ZrAuCl₆ (space group P-1) (biaxial ε∥ = -2%, (010) plane) was studied in r²SCAN+D3(BJ) (remark: without LO-TO splitting), where its maximum zone-center phonon frequency (no LO-TO splitting) equals 350 cm^-1.
Within PBEsol, Ga₂AlPAs₂ (space group P3m1) is found to have an electron effective mass m* of 0.07 m0.
Within PBEsol, Ba₂AuInO₄ (space group P4/mmm) (remark: without LO-TO splitting) is found to have a maximum zone-center phonon frequency (no LO-TO splitting) of 671 cm^-1.
ScY2LuO6 (space group P3m1) was studied in r2SCAN, where its calculated band-gap energy equals 4.12 eV.
Within LDA+SOC, ScAg₂In (space group Fm-3m) is found to have an electronic DOS in a window of about ±0.2 eV centered on the Fermi energy of 0.406 states/eV per atom and an average band velocity magnitude at EF of 6.049 10⁵ m/s.
MgZrGa₂ (space group P4/mmm) was studied in SOGGA, where its min. optical phonon freq. at Γ (imag. as negative) equals 133.7 cm^-1.
Ba₄CaSe₅ (space group R-3m) was studied in PBEsol, where its min. optical phonon freq. at Γ (imag. as negative) equals 41.58 cm^-1, its ⟨ε∞⟩ equals 5.634, its directionally averaged long-wavelength refractive index equals 2.374 and its ne − no equals 0.011.
Within LDA, Cu₅Sn (space group R32) is found to have a min. optical phonon freq. at Γ (imag. as negative) of 79.14 cm^-1.